compound, system, theory, remark, smallest-magnitude principal value of the ¹³C hyperfine tensor [MHz], middle principal component of the carbon-13 HFC tensor (ordered by magnitude) [MHz], ¹³C hyperfine tensor eigenvalue with the largest absolute value [MHz], core-polarization correction to the ¹³C Fermi-contact hyperfine coupling [MHz]
cubic diamond (carbon), "point defect Ir_C, charge 0, spin 1/2, about C3v symmetry, nucleus: C with 4 C at 1.49 to 1.56 Å, 2.69 Å from the atom with the most spin, mean of 3 alike", HSE06, -, 12.6, 13.0, 17.9, -0.83
β-silicon carbide, "point defect Au_Si, 3C polytype, charge +1, spin 1, about C1 symmetry, nucleus: C with 3 Si at 1.86 to 1.89 Å and 1 Au at 2.11 Å, 3.46 Å from the atom with the most spin", HSE06, the ground state is unsure, -1.59, 2.62, 46.0, -19.3